Formula & Space group & Case & Theory & Result \\
\hline
Ba2GeP4 & I-42d & - & r2SCAN & K$_0$ 49 GPa \\
KCa3Al3Ge3O14 & Cm & - & r2SCAN & K$_0$ 91 GPa \\
cubic PbSr$_3$O$_4$ & Pm$\bar{3}$m & (100) slab & r2SCAN & surface energy γ 0.49 J/m^2 \\
tetragonal Ir$_2$NiO$_6$ & P4$_2$/mnm & - & LDA & formation energy per atom -1.14 eV per atom \\
monoclinic Ta$_7$Cu$_6$LuO$_{22}$ & C2 & - & r2SCAN+U & total magnetic moment per atom 0.00 μB per atom \\
tetragonal Sc$_2$Cu$_2$O$_2$SeS & P4mm & - & r2SCAN & total magnetic moment per atom 0.00 μB per atom \\
HgGaGeSi4As3 & P1 & - & G0W0 from r2SCAN (with r2SCAN's spin-orbit coupling added) & calculated G0W0+SOC direct band gap 1.62 eV; calculated energy difference between the lowest direct and fundamental quasiparticle gaps (G₀W₀ including spin–orbit coupling) 0.30 eV \\
hexagonal GaPtTa & P6$_3$/mmc & - & r2SCAN & formation energy per atom -0.56 eV per atom \\